Bi2Se (P-3m1) by r2SCAN+rVV10 → C_abs/V of a small sphere in water (400–700 nm) 7.6 μm²/μm³, C_abs/V of a small sphere in water (700–1350 nm) 3.8 μm²/μm³
monoclinic Y₅ZrP₆ (C2/m, monoclinic) by r2SCAN → C_abs/V of a small sphere in water (400–700 nm) 12 μm²/μm³, C_abs/V of a small sphere in water (700–1350 nm) 4.9 μm²/μm³
Zr3GeO (Cmcm) by r2SCAN → C_abs/V of a small sphere in water (400–700 nm) 16 μm²/μm³, C_abs/V of a small sphere in water (700–1350 nm) 5.6 μm²/μm³
tetragonal Hf₂MnRu (P4/mmm, tetragonal) by r2SCAN → C_abs/V of a small sphere in water (400–700 nm) 13 μm²/μm³, C_abs/V of a small sphere in water (700–1350 nm) 6.6 μm²/μm³
tetragonal MgAg₂Ga₂ (I4/mmm, tetragonal) by r2SCAN → C_abs/V of a small sphere in water (400–700 nm) 9.4 μm²/μm³, C_abs/V of a small sphere in water (700–1350 nm) 3.0 μm²/μm³
Cu2Sn (Fd-3m) by r2SCAN → C_abs/V of a small sphere in water (400–700 nm) 10 μm²/μm³, C_abs/V of a small sphere in water (700–1350 nm) 3.1 μm²/μm³
orthorhombic Ba₄PtAg₃ (Pmm2, orthorhombic) by r2SCAN → C_abs/V of a small sphere in water (400–700 nm) 28 μm²/μm³, C_abs/V of a small sphere in water (700–1350 nm) 9.7 μm²/μm³
VPN3 (Amm2) by r2SCAN → C_abs/V of a small sphere in water (400–700 nm) 12 μm²/μm³, C_abs/V of a small sphere in water (700–1350 nm) 2.9 μm²/μm³
orthorhombic MoNiGe (Pnma, orthorhombic) by r2SCAN → C_abs/V of a small sphere in water (400–700 nm) 12 μm²/μm³, C_abs/V of a small sphere in water (700–1350 nm) 4.4 μm²/μm³
tetragonal Ti₃Mn₂Cu (P4/mmm, tetragonal) by r2SCAN → C_abs/V of a small sphere in water (400–700 nm) 15 μm²/μm³, C_abs/V of a small sphere in water (700–1350 nm) 6.8 μm²/μm³
orthorhombic LaPd₂Sn (Pnma, orthorhombic) by r2SCAN → C_abs/V of a small sphere in water (400–700 nm) 17 μm²/μm³, C_abs/V of a small sphere in water (700–1350 nm) 4.4 μm²/μm³
La3CuAl3Ge2 (P-62m) by r2SCAN → C_abs/V of a small sphere in water (400–700 nm) 12 μm²/μm³, C_abs/V of a small sphere in water (700–1350 nm) 3.5 μm²/μm³
tetragonal La₂MgAu₃Zn₄ (P4̄m2, tetragonal) by r2SCAN → C_abs/V of a small sphere in water (400–700 nm) 26 μm²/μm³, C_abs/V of a small sphere in water (700–1350 nm) 5.2 μm²/μm³
hexagonal ScFe₃Ge₂ (P6₃/mmc, hexagonal) by r2SCAN → C_abs/V of a small sphere in water (400–700 nm) 19 μm²/μm³, C_abs/V of a small sphere in water (700–1350 nm) 5.3 μm²/μm³
Ca2MgAu3Zn4 (P-4m2) by r2SCAN → C_abs/V of a small sphere in water (400–700 nm) 26 μm²/μm³, C_abs/V of a small sphere in water (700–1350 nm) 3.3 μm²/μm³
tetragonal Y₂Pt₄Al₃Si (P4̄m2, tetragonal) by r2SCAN → C_abs/V of a small sphere in water (400–700 nm) 23 μm²/μm³, C_abs/V of a small sphere in water (700–1350 nm) 5.2 μm²/μm³
rhombohedral Sc₃Fe₇B₂ (R3̄m, rhombohedral) by r2SCAN → C_abs/V of a small sphere in water (400–700 nm) 15 μm²/μm³, C_abs/V of a small sphere in water (700–1350 nm) 4.2 μm²/μm³
Nb3CSb (Cmcm) by r2SCAN → C_abs/V of a small sphere in water (400–700 nm) 13 μm²/μm³, C_abs/V of a small sphere in water (700–1350 nm) 4.9 μm²/μm³
tetragonal RhAuSn₄ (P4/mmm, tetragonal) by r2SCAN → C_abs/V of a small sphere in water (400–700 nm) 14 μm²/μm³, C_abs/V of a small sphere in water (700–1350 nm) 5.0 μm²/μm³
tetragonal SrNiSn (P4/nmm, tetragonal) by r2SCAN → C_abs/V of a small sphere in water (400–700 nm) 26 μm²/μm³, C_abs/V of a small sphere in water (700–1350 nm) 8.5 μm²/μm³
orthorhombic Ni₄CdP₃ (Imm2, orthorhombic) by r2SCAN → C_abs/V of a small sphere in water (400–700 nm) 16 μm²/μm³, C_abs/V of a small sphere in water (700–1350 nm) 4.7 μm²/μm³
tetragonal La₂MgIn (P4/mmm, tetragonal) by r2SCAN → C_abs/V of a small sphere in water (400–700 nm) 18 μm²/μm³, C_abs/V of a small sphere in water (700–1350 nm) 4.4 μm²/μm³
orthorhombic Ca₄Pt₃Cu (Pmm2, orthorhombic) by r2SCAN → C_abs/V of a small sphere in water (400–700 nm) 18 μm²/μm³, C_abs/V of a small sphere in water (700–1350 nm) 6.2 μm²/μm³
orthorhombic LiSr₂Ge₃ (Fmmm, orthorhombic) by r2SCAN → C_abs/V of a small sphere in water (400–700 nm) 11 μm²/μm³, C_abs/V of a small sphere in water (700–1350 nm) 5.0 μm²/μm³
CaCuZnSi2 (I-4m2) by r2SCAN → C_abs/V of a small sphere in water (400–700 nm) 11 μm²/μm³, C_abs/V of a small sphere in water (700–1350 nm) 8.7 μm²/μm³
orthorhombic Ta₃W₂Mo₃ (Immm, orthorhombic) by r2SCAN → C_abs/V of a small sphere in water (400–700 nm) 11 μm²/μm³, C_abs/V of a small sphere in water (700–1350 nm) 4.2 μm²/μm³
orthorhombic Sc₃Au (Immm, orthorhombic) by r2SCAN → C_abs/V of a small sphere in water (400–700 nm) 23 μm²/μm³, C_abs/V of a small sphere in water (700–1350 nm) 6.7 μm²/μm³
SrCa3Au4 (P4/mmm) by r2SCAN → C_abs/V of a small sphere in water (400–700 nm) 37 μm²/μm³, C_abs/V of a small sphere in water (700–1350 nm) 6.4 μm²/μm³
hexagonal BaCuAg (P6̄m2, hexagonal) by r2SCAN → C_abs/V of a small sphere in water (400–700 nm) 27 μm²/μm³, C_abs/V of a small sphere in water (700–1350 nm) 7.7 μm²/μm³
tetragonal LiAg₅Br₈ (I4̄, tetragonal) by r2SCAN+rVV10 → C_abs/V of a small sphere in water (400–700 nm) 4.4 μm²/μm³, C_abs/V of a small sphere in water (700–1350 nm) 22 μm²/μm³
hexagonal MgMnB₄ (P6/mmm, hexagonal) by r2SCAN → C_abs/V of a small sphere in water (400–700 nm) 17 μm²/μm³, C_abs/V of a small sphere in water (700–1350 nm) 8.4 μm²/μm³
tetragonal Sr₂Pd₄CuGa₃ (P4̄m2, tetragonal) by r2SCAN → C_abs/V of a small sphere in water (400–700 nm) 30 μm²/μm³, C_abs/V of a small sphere in water (700–1350 nm) 4.7 μm²/μm³